Simulation summary

| Crystal | Symmetry | Case | Method | Lowest zone-center optical phonon frequency (negative if imaginary) [cm⁻¹] |
|---|---|---|---|---|
| KRbCu₂O₃ | R3̄m | - | GGA-PBE | -137.4 |
| Cu2ScGaO4 | P-3m1 | at 3 GPa | MACE-MPA-0 (machine-learned potential) | 45.62 |
| IrNi₂Si₆ | P3̄m1 | - | SevenNet-0 (machine-learned potential) | 24.09 |
| YAg₃C | Pm3̄m | - | MACE-MPA-0 (machine-learned potential) | -97.04 |